First-principles data

According to HSE06 hybrid DFT, CrVO4-type InVO4 (applied [010]–[001] shear of +0.75%) has a calculated band-gap energy of 4.83 eV.